When amorphous Ge₃₃Se₃₇S₃₀ is calculated with r2SCAN with HSE06's shift (remark: a learned potential made the glass), the RI at 1550 nm is 2.302.